Relaxed structures from a DFT study of an O vacancy near the interface of Al2O3/SiO2 on Si(001)

They can include metastable forms and reference structures, such as a clean host or a free molecule. Learned potentials proposed many of the starting structures, and made any amorphous part.

A periodic cell (Al84H8O237Si236, charge +2), relaxed in HSE06:
565
Lattice="10.8885 10.8885 0 -10.8885 10.8885 0 -0.3053 0.1939 35.7492" pbc="T T T"
Si -3.817 7.056 0.079
O 8.093 8.188 0.075
Si 1.035 6.519 0.281
Si 0.986 17.424 0.303
Si -1.671 9.351 0.391
Si -4.248 12.041 0.379
Si -1.274 15.27 0.447
Si -1.059 4.206 0.484
Si 9.225 9.369 0.477
Si -6.569 9.98 0.491
Si 4.23 10.004 0.502
Si 6.588 12.012 0.463
Si 1.895 12.665 0.531
Si 3.531 14.415 0.514
Si -7.296 14.461 0.54
Si -8.918 12.682 0.626
Si 7.132 7.238 0.938
Si -5.449 8.156 1.484
Si 2.654 5.419 1.643
Si -2.742 5.469 1.554
Si -0.035 8.171 1.621
Si -0.015 13.613 1.594
Si 2.624 16.292 1.597
Si 5.263 8.271 1.745
Si -5.44 13.61 1.709
Si 5.382 13.599 1.719
Si 0.001 19.097 1.682
Si 0.136 2.713 1.79
Si -2.78 10.865 1.765
Si 8.126 10.908 1.829
Si -2.683 16.361 1.947
Si -8.011 11.032 1.991
Si 2.761 11.041 1.969
Si 4.06 17.698 2.886
Si -4.101 4.136 2.964
Si -1.395 6.809 3.014
Si 4.006 6.777 3.04
Si -4.152 9.473 3.046
Si 1.325 9.524 3.038
Si -1.357 12.26 3.004
Si -1.317 1.382 3.081
Si -9.505 9.567 3.065
Si -4.138 14.973 3.121
Si 1.288 14.995 3.053
Si 1.379 4.134 3.169
Si 6.774 9.545 3.168
Si -1.305 17.812 3.201
Si -6.661 12.347 3.299
Si 4.157 12.328 3.277
Si -5.469 5.488 4.332
Si -2.721 2.777 4.367
Si -0.046 5.479 4.442
Si 5.408 5.48 4.449
Si -8.136 8.157 4.361
Si -2.739 8.169 4.396
Si 2.686 8.173 4.418
Si -10.874 10.908 4.446
Si -0.019 10.908 4.4
Si -2.702 13.608 4.414
Si 8.156 8.219 4.522
Si -5.383 10.849 4.516
Si -8.12 13.699 4.53
Si 2.691 13.697 4.47
Si 0.003 16.338 4.485
Si 5.453 10.899 4.564
Si -4.107 6.819 5.745
Si -1.385 4.103 5.795
Si 1.334 6.824 5.792
Si -6.808 9.513 5.798
Si -1.381 9.547 5.76
Si 4.056 9.515 5.825
Si -4.018 12.241 5.813
Si -9.512 12.284 5.8
Si 1.346 12.273 5.774
Si 6.866 12.298 5.797
Si -1.377 14.977 5.814
Si 4.083 15.052 5.775
Si -4.101 17.714 5.816
Si 1.401 17.715 5.776
Si -1.348 20.475 5.835
Si -6.793 15.04 5.879
Si -2.746 5.48 7.131
Si -0.011 8.201 7.129
Si -8.161 10.903 7.141
Si 2.704 10.92 7.143
Si -5.4 13.622 7.141
Si 5.456 13.655 7.106
Si 0.026 19.073 7.132
Si 0.007 2.753 7.16
Si 2.704 5.502 7.192
Si -5.433 8.168 7.157
Si 5.439 8.182 7.19
Si -2.685 10.898 7.181
Si 8.192 10.947 7.19
Si 0.012 13.626 7.168
Si -2.728 16.356 7.162
Si 2.742 16.379 7.171
Si -1.328 1.392 8.54
Si -4.1 4.127 8.488
Si 1.362 4.119 8.542
Si -6.802 6.841 8.536
Si -1.362 6.836 8.492
Si 4.065 6.845 8.55
Si -9.508 9.537 8.497
Si -4.063 9.534 8.521
Si 1.361 9.542 8.492
Si 6.826 9.559 8.525
Si -6.779 12.268 8.483
Si -1.327 12.254 8.532
Si 4.102 12.286 8.467
Si -4.085 15 8.51
Si 1.382 15.005 8.526
Si -1.336 17.721 8.499
Si -2.709 2.791 9.823
Si -2.693 13.66 9.828
Si -5.461 5.463 9.876
Si 0.004 5.511 9.889
Si -8.163 8.2 9.892
Si -2.684 8.186 9.893
Si 2.708 8.212 9.895
Si -10.857 10.874 9.862
Si -5.46 10.885 9.854
Si 0.031 10.873 9.874
Si 5.421 10.907 9.85
Si -8.108 13.645 9.859
Si 2.786 13.652 9.862
Si -5.467 16.347 9.871
Si 0.027 16.391 9.889
Si -2.676 19.083 9.881
Si -4.086 12.299 11.113
Si 6.799 12.311 11.119
Si -1.364 4.137 11.21
Si -4.087 6.82 11.199
Si -9.448 12.225 11.151
Si 1.444 12.23 11.152
Si -1.347 15.016 11.204
Si -4.088 17.713 11.183
Si 1.365 6.871 11.29
Si -6.809 9.533 11.266
Si -1.278 9.504 11.28
Si 4.073 9.546 11.258
Si -6.811 15.031 11.29
Si 4.083 15.034 11.296
Si 1.382 17.754 11.293
Si -1.275 20.396 11.275
Si 0.103 2.743 12.414
Si -2.697 10.973 12.418
Si 8.189 10.972 12.416
Si 0.114 13.634 12.423
Si -5.385 13.63 12.539
Si -2.756 5.484 12.578
Si -5.436 8.142 12.593
Si 5.449 8.148 12.576
Si -8.174 10.898 12.623
Si 2.717 10.907 12.626
Si 5.504 13.637 12.555
Si -2.752 16.369 12.553
Si 2.702 5.526 12.688
Si 2.716 16.416 12.702
Si 0.068 8.174 12.78
Si 0.075 19.062 12.771
Si -1.293 1.434 13.7
Si -4.041 9.628 13.744
Si 6.844 9.624 13.742
Si -1.293 12.326 13.7
Si 1.271 4.085 13.932
Si -6.781 12.307 13.863
Si 4.108 12.31 13.876
Si -4.029 14.952 13.943
Si 1.282 14.976 13.941
Si -4.031 4.067 13.97
Si -1.406 6.732 14.032
Si -1.405 17.617 14.01
Si -6.729 6.828 14.118
Si 4.144 6.835 14.094
Si -9.435 9.608 14.185
Si 1.449 9.617 14.18
Si -2.23 3.05 15.088
Si -2.52 8.524 15.097
Si -5.49 10.827 15.104
Si 5.397 10.82 15.108
Si -2.227 13.951 15.081
Si -2.521 19.396 15.087
Si -0.565 4.855 15.217
Si -0.328 10.833 15.22
Si 10.557 10.82 15.218
Si -7.975 13.845 15.165
Si 2.919 13.848 15.184
Si -0.563 15.751 15.208
Si -5.642 15.99 15.306
O -1.292 9.537 15.38
Si 5.257 15.989 15.356
O -1.297 20.413 15.364
Si -7.684 8.545 15.459
Si 3.194 8.547 15.451
O 4.376 9.644 15.6
O -6.514 9.655 15.597
O -6.872 14.965 15.583
O 4.022 14.965 15.611
H -4.836 11.442 16.285
H 6.051 11.427 16.293
O -2.581 13.132 16.476
O 8.292 13.104 16.472
H -0.168 5.163 16.619
O 7.711 8.341 16.583
O -3.193 8.377 16.587
O -8.547 13.256 16.575
O 2.341 13.26 16.591
H -0.182 16.068 16.611
O -0.45 0.65 16.688
O -0.434 11.567 16.683
O -5.055 16.251 16.796
O -5.058 5.346 16.857
O 2.946 8.182 17.048
O -7.91 8.173 17.058
Si -1.673 12.247 17.502
Si 9.19 12.213 17.499
O -2.973 6.275 18.041
Si -2.787 7.858 18.035
Si -2.789 18.715 18.037
O -2.995 17.134 18.057
O -6.967 10.402 18.245
O 3.882 10.416 18.24
Si -8.269 13.275 18.155
Si 2.592 13.28 18.175
Si -4.375 16.303 18.242
Si -4.337 5.432 18.287
O 8.326 11.154 18.34
Si 3.283 8.926 18.444
O -2.531 11.193 18.352
O -1.066 2.414 18.514
Si -7.567 8.912 18.455
O -6.692 12.907 18.499
O -1.037 13.34 18.514
O -1.287 8.114 18.589
O 4.163 12.912 18.551
O -1.292 18.958 18.602
O 2.354 3.843 18.836
O -9.204 12.185 18.886
O 1.644 12.191 18.888
O 2.313 14.734 18.855
O -3.947 14.904 18.932
O -3.876 4.045 18.978
O 7.095 8.64 19.146
O -3.766 8.675 19.16
O -8.984 9.069 19.247
O 1.87 9.089 19.243
Si -6.485 11.516 19.289
Si 4.352 11.506 19.319
O 5.654 6.143 19.354
O -5.163 6.171 19.414
O -6.636 8.276 19.566
O 4.217 8.288 19.553
Al -3.224 10.385 19.696
Al 7.621 10.357 19.686
O 5.856 11.139 19.904
O -4.977 11.169 19.878
Al 5.746 7.702 20.023
Si -0.91 2.702 20.065
Al -5.097 7.738 20.076
Si -0.927 13.622 20.072
Si -1.178 8.07 20.214
Si -1.168 18.905 20.228
O 0.131 3.897 20.259
Si 1.74 4.045 20.324
O 0.106 14.821 20.302
Si 1.722 14.941 20.352
Si -3.816 14.71 20.528
Si -3.757 3.82 20.574
O 9.182 9.53 20.611
O -1.653 9.596 20.607
Al -9.294 11.932 20.583
Al 1.555 11.934 20.582
O -7.31 11.633 20.729
O 3.5 11.603 20.747
O -2.355 13.989 20.73
O -0.302 1.321 20.813
O -2.304 3.086 20.775
O 0.287 7.898 20.833
Si 1.571 8.814 20.775
O -0.324 12.249 20.838
Si 1.608 19.701 20.784
O 2.131 5.443 20.934
O -1.969 6.873 20.855
O 2.153 16.333 20.948
O -1.881 17.648 20.85
O 0.301 18.822 20.855
O -4.988 13.732 21.021
O 5.959 13.73 21.044
O 2.195 2.692 21.227
O -3.041 11.358 21.327
O 7.835 11.351 21.287
O 2.163 13.577 21.251
Al -4.58 12.108 21.398
Al 6.286 12.095 21.412
O -9.433 10.303 21.506
O 1.385 10.299 21.509
O -3.673 5.074 21.63
Al 9.525 10.96 21.622
O -3.717 15.963 21.579
O 6.078 7.865 21.734
Al -1.348 10.995 21.68
O -4.775 7.969 21.773
O 2.518 8.182 21.946
O 2.563 19.071 21.954
Al -2.062 5.733 22.14
Al -2.06 16.499 22.129
Al 2.899 17.299 22.138
Al 2.823 6.409 22.154
Al 3.572 12.819 22.226
Al -7.226 12.86 22.166
O 4.514 16.712 22.437
O 4.445 5.87 22.454
O -5.643 12.091 22.798
O 5.167 12.05 22.767
O -0.966 4.672 22.872
O -1.041 15.39 22.918
Al -4.638 16.956 22.909
Al -4.612 5.999 22.998
Al 2.347 9.936 23.079
Al -8.443 9.954 23.065
Al 5.578 8.651 23.178
O 10.051 10.842 23.227
Al -5.235 8.66 23.266
O -0.827 10.879 23.288
O -8.21 11.755 23.307
O 2.632 11.718 23.393
O -2.81 6.54 23.538
O 4.058 9.535 23.53
O -6.741 9.602 23.482
O -7.475 14.106 23.476
O 3.396 14.062 23.543
O -2.769 17.399 23.482
O 2.342 5.856 23.787
O 2.414 16.744 23.758
Al 4.031 4.832 23.903
Al 4.05 15.68 23.881
O 6.452 10.009 23.958
O 5.909 15.47 24.032
O -5.007 15.557 23.99
O 0.457 2.475 24.056
Al -5.883 11.024 24.142
Al 4.969 11.002 24.148
O 5.809 7.311 24.23
O -4.43 10.005 24.193
Al -0.769 3.775 24.29
O -5.111 7.274 24.279
Al -8.739 13.15 24.3
O 0.564 13.34 24.326
Al -0.713 1.167 24.427
Al -0.709 14.632 24.393
O 0.002 18.464 24.419
O -0.141 7.554 24.549
Al -0.618 12.012 24.547
Al 2.276 13.088 24.533
O 1.687 9.433 24.653
O -9.086 9.543 24.688
Al -1.747 18.122 24.681
O -1.917 2.406 24.795
Al 1.034 6.271 24.849
Al -1.887 7.262 24.823
Al 1.154 17.203 24.841
O -1.855 13.218 24.903
O -1.916 19.855 24.944
O -2.035 8.994 25.184
Al -0.033 20.211 25.165
O -0.01 4.914 25.41
Al -0.102 9.257 25.37
Al 7.443 9.648 25.383
O 0.065 15.875 25.394
O 4.141 4.678 25.725
Al 3.186 9.349 25.673
Al -3.54 9.695 25.695
O 4.219 10.908 25.742
O -10.998 11.087 25.706
Al -4.851 15.297 25.698
O 4.133 15.674 25.671
Al -7.68 9.509 25.839
O -6.635 11.112 25.769
O 5.808 13.175 25.839
Al 5.936 15.148 25.759
O -0.142 11.03 25.87
O -5.026 13.404 25.913
Al -5.484 7.19 25.985
Al 5.501 7.278 25.951
O 3.822 7.718 25.983
O -7.094 7.864 25.951
O -8.336 13.16 25.999
O 7.778 11.171 26.112
Al 7.653 13.028 26.086
Al -3.177 13.192 26.147
O -3.125 14.993 26.138
O 2.756 13.056 26.235
O -3.287 3.921 26.316
Al -6.63 12.884 26.414
O -1.874 17.66 26.408
O 1.532 6.497 26.538
O -1.978 6.679 26.508
O 6.333 8.748 26.457
O -3.346 11.238 26.505
O 1.609 17.465 26.538
O -4.576 5.864 26.718
O -4.576 8.602 26.691
O -4.547 16.815 26.706
Al 4.419 12.577 26.778
O 0.087 19.979 26.989
Al 3.299 4.698 27.246
Al 0.26 5.311 27.194
O -0.157 9.021 27.185
Al 3.42 15.587 27.242
Al 0.417 16.233 27.178
Al -2.772 16.348 27.212
Al -2.892 5.334 27.285
O 2.476 9.158 27.299
Al -10.63 10.993 27.439
O 1.75 15.062 27.529
O -0.025 2.009 27.639
O 1.634 4.215 27.611
Al 2.661 7.416 27.55
O -8.05 9.279 27.586
Al 0.131 10.924 27.642
Al 2.695 18.367 27.617
Al -1.134 18.855 27.602
Al 1.662 2.432 27.769
O -1.248 4.432 27.795
Al -1.271 7.812 27.804
O 8.14 12.757 27.821
O -1.037 15.382 27.824
O 8.345 9.032 27.893
Al 8.232 10.945 27.856
O -2.726 13.157 27.901
Al 1.738 13.234 27.862
O -6.914 13.976 27.893
O 4.434 14.263 27.902
O 1.822 11.409 28.025
O -8.965 11.515 27.957
O -0.001 12.881 27.973
O 3.929 17.102 28.005
O 3.832 6.115 28.132
Al 6.552 8.878 28.247
Al -2.95 11.455 28.216
Al -1.406 2.776 28.363
Al 3.116 10.312 28.422
O 4.414 11.613 28.375
O -0.192 17.552 28.426
O -0.328 6.476 28.508
Al -4.386 8.321 28.458
O -2.695 8.437 28.568
O 4.711 9.067 28.622
Al -1.299 13.834 28.59
O -1.396 10.784 28.701
O 9.832 10.829 28.672
Al -7.78 10.533 28.766
O 6.77 10.7 28.814
O -2.635 16.681 29.05
O -5.713 9.288 29.144
O -2.831 5.588 29.383
O 2.067 7.172 29.413
O 6.509 7.543 29.359
O -6.679 11.903 29.352
O -4.909 6.851 29.45
O -4.086 11.476 29.47
O 2.4 18.132 29.495
Si 5.575 11.488 29.619
O 2.533 13.602 29.575
Al -7.1 13.716 29.641
Al -0.839 16.234 29.599
O 2.004 2.6 29.727
Al -1.055 5.188 29.66
Al 4.294 14.102 29.654
Al 4.142 17.517 29.791
Al 3.588 6.383 29.904
O -1.572 3.373 30.003
O 2.96 9.721 30.125
Si 4.477 9.049 30.25
O 5.538 12.985 30.177
O -1.46 14.568 30.216
O 0.979 15.684 30.209
Si -3.702 17.253 30.151
O 3.748 4.555 30.272
Si 9.866 10.487 30.301
O 0.517 10.609 30.321
Si -1.064 10.689 30.342
Si -5.344 11.767 30.337
O 0.62 4.756 30.44
O -7.823 9.791 30.361
Si -3.798 6.283 30.515
O 4.214 15.791 30.465
O -10.356 10.596 30.559
O -4.553 15.939 30.634
O -1.534 19.859 30.632
Si -6.278 9.255 30.686
Al 1.078 6.659 30.812
O 5.29 10.36 30.781
O -5.545 13.415 30.832
Si 1.61 14.265 30.801
Al 1.344 17.549 30.812
O 4.449 7.598 30.868
O 8.882 11.544 30.937
O -1.806 11.956 30.919
Si 1.123 3.266 30.992
O -0.741 6.685 30.966
O -0.491 17.454 30.971
O -1.548 9.349 31.055
O -6.376 7.781 31.222
Al 1.712 9.929 31.331
Al -1.635 2.282 31.41
O -3.155 7.499 31.358
O -5.59 10.575 31.41
O 0.557 13.277 31.39
Al -9.127 9.963 31.526
O -2.958 17.802 31.489
Al -1.136 13.403 31.575
Si -1.536 18.557 31.587
O 0.069 2.36 31.71
Si -1.633 7.88 31.656
Si -4.977 14.816 31.71
O -4.26 5.385 31.783
O 2.544 6.099 31.755
Si 3.265 4.693 31.887
O 1.152 8.285 31.956
O 2.765 14.413 31.962
Si 3.488 15.846 32.022
O 2.422 16.991 32.035
O 1.235 19.212 32.014
O 2.279 3.48 32.145
O -2.706 2.731 32.636
O 2.403 10.859 32.586
O -6.208 15.369 32.622
O -8.439 10.995 32.701
O -3.838 14.371 32.691
O -1.08 18.86 33.108
O -1.104 7.91 33.195
O -1.573 13.437 33.244
O 4.535 16.038 33.194
Si -4.781 5.447 33.351
Si 0.458 8.276 33.481
Si 0.474 19.202 33.482
O 0.587 9.777 34.032
Si -2.919 13.865 33.954
O 0.576 20.721 34.015
Si -3.113 3.023 34.121
Si 1.925 10.725 34.094
O -4.163 4.244 34.189
Si -8.982 10.788 34.181
O -4.56 6.746 34.307
O 1.151 7.257 34.521
O 1.098 18.205 34.573
O 1.521 12.119 34.801
O -3.794 12.776 34.773
H 3.574 14.846 34.849
O 3.027 9.859 34.939
O -9.43 12.158 34.9
O 7.05 12.672 34.863
H -7.253 14.963 34.878
O -1.823 3.489 34.975
O -7.903 9.89 35.004
H 9.328 10.177 34.954
H -1.466 10.3 34.982
O -2.596 15.075 34.981
O -3.041 8.434 35.556
O -5.723 11.191 35.644
O -0.347 5.546 35.659
O 5.166 11.109 35.729
O -0.486 16.537 35.655
